{"compound": "the aqueous cleavage of the B-O bond of B(OH)2-OSi(OH)3 (a cluster model of borosilicate glass) by water (helped by H3PO4)", "system": "3 further explicit waters, etchant at 1 mol/L, associative path", "method": "ωB97M-V/SMD//B3LYP-D4", "remark": "this method missed its lab check", "electronic energy of the post-reaction complex with respect to the separated reactants [kJ mol⁻¹]": -43.3}
{"compound": "aqueous cleavage of the Si-Si bond of Si(AsH2)(SiH3)(OH)-SiH3 (a cluster model of silicon with arsenic) by OH⁻", "system": "3 further explicit waters, etchant at 1 mol/L, associative path", "method": "ωB97M-V/SMD//B3LYP-D4", "remark": "this method missed its lab check", "electronic energy of the post-reaction complex with respect to the separated reactants [kJ mol⁻¹]": -163.3}
{"compound": "attack by H₂O₂, with retention of its O–O bond, that ruptures the In–O bond of an In(OH)F(H₂O)-OIn(OH)₂(H₂O) cluster representing In₂O₃ in aqueous medium", "system": "3 further explicit waters, etchant at 1 mol/L, a path on which the metal first binds the new group", "method": "ωB97M-V/SMD//B3LYP-D4", "remark": "this method missed its lab check; includes the metal's uptake of water; the metal may hold too few waters; forms with a further bridge, which can be much lower, were left out", "electronic energy of the post-reaction complex with respect to the separated reactants [kJ mol⁻¹]": -91.3}
{"compound": "the aqueous cleavage of the Zr-O bond of Zr(OH)3-OSi(OH)3 (a cluster model of a silicate of Zr) by H3PO4", "system": "3 further explicit waters, etchant at 1 mol/L, a path on which the metal first binds the new group", "method": "ωB97M-V/SMD//B3LYP-D4", "remark": "this method missed its lab check; includes the metal's uptake of water; the metal may hold too few waters; forms with a further bridge, which can be much lower, were left out", "electronic energy of the post-reaction complex with respect to the separated reactants [kJ mol⁻¹]": -145.1}
{"compound": "Si-Ge bond oxidation in SiGe (modeled as a Si(OH)₃-GeH₃ cluster) by peracetic acid (PAA) in aqueous solution", "system": "3 further explicit waters, etchant at 1 mol/L, multistep oxidation", "method": "ωB97M-V/SMD//B3LYP-D4", "remark": "this method missed its lab check", "electronic energy of the post-reaction complex with respect to the separated reactants [kJ mol⁻¹]": -536.1}
{"compound": "aqueous cleavage of the Si-H bond of Si-H on the dimer of a nine-atom cage cut from Si(100) and capped with H (a cluster model of silicon) by OH⁻", "system": "3 further explicit waters, etchant at 1 mol/L, associative path", "method": "ωB97M-V/SMD//B3LYP-D4", "remark": "this method missed its lab check", "electronic energy of the post-reaction complex with respect to the separated reactants [kJ mol⁻¹]": -89.3}
{"compound": "cleavage of the Si-N bond in Si(OH)₃-NHSi(OH)₃ (a Si3N4 model cluster) by aqueous F⁻", "system": "3 further explicit waters, etchant at 1 mol/L, associative path", "method": "ωB97M-V/SMD//B3LYP-D4", "remark": "this method missed its lab check", "electronic energy of the post-reaction complex with respect to the separated reactants [kJ mol⁻¹]": -91.4}
{"compound": "the aqueous cleavage of the Si-O bond of Si(OSiH3)F2-OSiH3 (a cluster model of SiO2) by HF2⁻ with NH4⁺", "system": "3 further explicit waters, etchant at 1 mol/L, its parts already together, associative path", "method": "ωB97M-V/SMD//B3LYP-D4", "remark": "this method missed its lab check", "electronic energy of the post-reaction complex with respect to the separated reactants [kJ mol⁻¹]": -82.1}
{"compound": "reaction of NH₂O⁻(aq) with the low-k SiOCH model cluster SiF₃-CH₃ that cleaves the Si–C bond", "system": "3 further explicit waters, etchant at 1 mol/L, associative path", "method": "ωB97M-V/SMD//B3LYP-D4", "remark": "this method missed its lab check", "electronic energy of the post-reaction complex with respect to the separated reactants [kJ mol⁻¹]": -205.2}
{"compound": "Si-H bond cleavage in Si(SiH₃)(OH)₂-H (Si cluster model) by aqueous F⁻", "system": "3 further explicit waters, etchant at 1 mol/L, associative path", "method": "ωB97M-V/SMD//B3LYP-D4", "remark": "this method missed its lab check", "electronic energy of the post-reaction complex with respect to the separated reactants [kJ mol⁻¹]": -108.5}
{"compound": "the aqueous cleavage of the Si-O bond of Si(OH)3-OAs(OH)2 (a cluster model of arsenic-doped oxide) by HF2⁻", "system": "3 further explicit waters, etchant at 1 mol/L, associative path", "method": "ωB97M-V/SMD//B3LYP-D4", "remark": "this method missed its lab check", "electronic energy of the post-reaction complex with respect to the separated reactants [kJ mol⁻¹]": -78.3}
{"compound": "the aqueous cleavage of the Si-C bond of Si(NH2)3-CH2SiH3 (a cluster model of SiCN) by HF2⁻", "system": "3 further explicit waters, etchant at 1 mol/L, associative path", "method": "ωB97M-V/SMD//B3LYP-D4", "remark": "this method missed its lab check", "electronic energy of the post-reaction complex with respect to the separated reactants [kJ mol⁻¹]": -184.0}